First-principles data

formula & case & method & remark & E$_{rel}$ (q = 0, from the q = -1 geometry) [eV] & S (q = 0, from the q = -1 geometry) & effective phonon energy ħΩ in charge state 0, along the 0/-1 configuration coordinate [meV] & E$_{rel}$ (q = -1, from the q = 0 geometry) [eV] & S (q = -1, from the q = 0 geometry) & effective phonon energy ħΩ in charge state -1, along the 0/-1 configuration coordinate [meV] \\
\hline
diamond cubic elemental silicon & carbon interstitial defect adjacent to substitutional bismuth (C$_{i}$–Bi$_{Si}$), net spin 1 μB at charge 0 and 0 μB at charge -1 & r2SCAN & such values missed their lab check & 0.08 & 3.0 & 26 & 0.08 & 3.0 & 26 \\